DFT results

elementary step CH3CNHC* + * → CH3CNC* + H* on Ru(10-15) by harmonic transition-state theory on r2SCAN+rVV10//rev-vdW-DF2 (remark: the same calculation in rev-vdW-DF2 missed its lab check on barriers) => log10 of the forward rate constant in s⁻¹ (200 °C) 1.0, log10 of the forward rate constant in s⁻¹ (300 °C) 3.1, log10 of the forward rate constant in s⁻¹ (400 °C) 4.6, log10 of the backward rate constant in s⁻¹ (300 °C, per site at unit coverages) 0.4
reaction SiOCH(CH2N(CH3)2)(CH3)* → dmap* + Si* on Ni/Si-terminated NiSi(010) (axes b < a < c), dmap: 1-dimethylamino-2-propoxide by harmonic transition-state theory on r2SCAN+rVV10//rev-vdW-DF2 (remark: the same calculation in rev-vdW-DF2 missed its lab check on barriers) => log10 of the forward rate constant in s⁻¹ (200 °C) 2.4, log10 of the forward rate constant in s⁻¹ (300 °C) 4.2, log10 of the forward rate constant in s⁻¹ (400 °C) 5.5, log10 of the backward rate constant in s⁻¹ (300 °C, per site at unit coverages) 0.7
the reaction OOH* → O2* + H* on Cu(111) by harmonic transition-state theory on optB88-vdW//rev-vdW-DF2 (remark: the same calculation in rev-vdW-DF2 missed its lab check on barriers) => log10 of the forward rate constant in s⁻¹ (200 °C) 0.8, log10 of the forward rate constant in s⁻¹ (300 °C) 2.8, log10 of the forward rate constant in s⁻¹ (400 °C) 4.3, log10 of the backward rate constant in s⁻¹ (300 °C, per site at unit coverages) 6.6
decomposition of adsorbed cyclo[CH2CH2CHCHCH] to adsorbed cyclopentadiene and adsorbed H on Ir(211) by harmonic transition-state theory on r2SCAN+rVV10//rev-vdW-DF2 (remark: the same calculation in rev-vdW-DF2 missed its lab check on barriers) => log10 of the forward rate constant in s⁻¹ (200 °C) 12.5, log10 of the forward rate constant in s⁻¹ (300 °C) 12.4, log10 of the forward rate constant in s⁻¹ (400 °C) 12.4, log10 of the backward rate constant in s⁻¹ (300 °C, per site at unit coverages) 4.1
H2_ads + F_ads → HF_ads + H_ads on silicon-terminated IrSi(011) (indexed with b < a < c) by harmonic transition-state theory on rev-vdW-DF2 (remark: this method missed its lab check on barriers) => log10 of the forward rate constant in s⁻¹ (200 °C, per site at unit coverages) -5.0, log10 of the forward rate constant in s⁻¹ (300 °C, per site at unit coverages) -2.5, log10 of the forward rate constant in s⁻¹ (400 °C, per site at unit coverages) -0.8, log10 of the backward rate constant in s⁻¹ (300 °C, per site at unit coverages) 8.2
elementary step Al(C2H5)3* → Al(C2H5)2* + C2H5* over the Al termination of θ-CuAl2(001) in the presence of 2.2 preadsorbed acac ligands per nm², 1.83 nm² cell, acac: acetylacetonate by harmonic transition-state theory on optB88-vdW//rev-vdW-DF2 (remark: the same calculation in rev-vdW-DF2 missed its lab check on clean surfaces' barriers; the surface itself rearranges; the layer rearranges into a higher form than its reference, and a lower one may exist; the layer has a lower arrangement that the search missed; only an estimate, as no saddle converged; may be too fast, as any rise to the separated fragments isn't counted) => log10 of the forward rate constant in s⁻¹ (200 °C) 5.4, log10 of the forward rate constant in s⁻¹ (300 °C) 6.4, log10 of the forward rate constant in s⁻¹ (400 °C) 7.1
elementary step CNH2* + * → CNH* + H* on Mo(111) by harmonic transition-state theory on rev-vdW-DF2 (remark: this method missed its lab check on barriers) => log10 of the forward rate constant in s⁻¹ (200 °C) 6.0, log10 of the forward rate constant in s⁻¹ (300 °C) 7.3, log10 of the forward rate constant in s⁻¹ (400 °C) 8.3, log10 of the backward rate constant in s⁻¹ (300 °C, per site at unit coverages) 1.8
reaction Ta((CH3)3CN)(NH3)* → Ta((CH3)3CN)* + NH3* on N-terminated ε-TaN(10-11) by harmonic transition-state theory on r2SCAN+rVV10//rev-vdW-DF2 (remark: the same calculation in rev-vdW-DF2 missed its lab check on barriers; the barrier may be too low, as DFT didn't follow the whole path) => log10 of the forward rate constant in s⁻¹ (200 °C) 4.3, log10 of the forward rate constant in s⁻¹ (300 °C) 5.8, log10 of the forward rate constant in s⁻¹ (400 °C) 6.9, log10 of the backward rate constant in s⁻¹ (300 °C, per site at unit coverages) 3.9